## La2CuSn6 (Amm2)
vdW-DF-C09 results
remark: doubtful: it includes the strain energy of another functional's geometry
ΔH_f: -0.52 eV per atom

## Sn2Al5 (C2/m, monoclinic)
PET-OMAD-S (machine-learned potential) results
ΔH_f: 0.12 eV per atom

## ErPSe4 (I41/amd, tetragonal)
GGA-PBEsol results
ΔH_f: -0.67 eV per atom

## HfSiC2 (Pmc21, orthorhombic)
PET-MAD-S 1.6 (machine-learned potential) results
ΔH_f: -0.30 eV per atom

## SnPb5S5Se (Pm, monoclinic)
MS0 results
remark: doubtful: it includes the strain energy of another functional's geometry
ΔH_f: -0.46 eV per atom

## Y2SrBaO5 (P-1, triclinic), ordering with P-1 symmetry, 100% of pairs unlike
TM results
remark: doubtful: it includes the strain energy of another functional's geometry
ΔH_f: -3.23 eV per atom

## NbScCN (P-6m2, hexagonal)
PET-MAD-S 1.6 (machine-learned potential) results
ΔH_f: -1.31 eV per atom

## Ru2CoPt4Ti (P4/mmm)
HSE results
remark: not the ground state; doubtful
ΔH_f: -0.55 eV per atom

## KBiSe2 (P4/mbm)
AM05 results
remark: doubtful: it includes the strain energy of another functional's geometry
ΔH_f: -0.48 eV per atom

## CdBa2Se2F2 (P-4m2, tetragonal)
HSE results
ΔH_f: -2.61 eV per atom

## Na2HF (P4/mmm, tetragonal)
LDA results
ΔH_f: -1.67 eV per atom

## CuNi5Mn2 (I4/mmm)
r²SCAN results
ΔH_f: -0.17 eV per atom